Crystal  Space group  System  Theory  Theoretical band gap [eV]
HfMoNbN₃  #44  -  vdW-DF-C09  0.00
CaMgHf₂P₄  #123  [110]–[001] shear strain: +4.5%  r2SCAN  0.00